compound  symmetry  system  functional  result
Ni3Al4 (001) surface  C2/m, #12  film thickness 4.6 Å  DFT-PBE  D(E) averaged from about 0.2 eV below to about 0.2 eV above EF 0.589 states/eV per atom
ordered Hf0.5Ti0.5O2 (010) surface  P21/m, #11  film thickness 7.3 Å  HSEsol  electron affinity (EA) 3.5 eV
Janus SnSSe  -  atomically thin sheet, 2-layer slab  DFT-r2SCAN  me* 0.34 m_0
In2B4N3P3  Cm, #8  -  DFT-PBEsol  D_calc 4.824 g/cc; mean nearest-neighbour distance 1.774 Å; cell length a 11.97 Å; b 2.875 Å; unit-cell edge length c 8.211 Å; ∠(a, c) of the conventional cell 96.21 °